First-principles data

V_O + N near the interface of a-HfO2 on a-In3GaZn2O8, d_int = 0.1 Å (in a-HfO2, from interface #1) / HSE06 (remark: one site in one model; a metastable level; includes a wider rearrangement of the stack; this method missed its lab check) / transition level above valence band of amorphous In3GaZn2O8 (+4/+3) 1.75 eV / transition level above valence band of amorphous In3GaZn2O8 (+3/+2) 1.93 eV
V_O + S near the interface of a-Al2O3 on a-In3GaZn2O8, d_int = 0.4 Å (in a-In3GaZn2O8, from interface #1) / r2SCAN (remark: one site in one model; a metastable level in HSE06; the glass itself may hold the carrier; the passivant doesn't stay bonded at the defect; includes a wider rearrangement of the stack; the same calculation in HSE06 missed its lab check) / transition level above valence band of amorphous In3GaZn2O8 (+3/+2) 0.21 eV